Computed values

Ti diffusion along the Σ5 (001) twist grain boundary in fcc Al was studied in RPBE (remark: the same calculation in r2SCAN missed its lab check; may depend on the cell's width), where its migration energy of the substitutional titanium–aluminum vacancy complex along [310] equals 1.14 eV.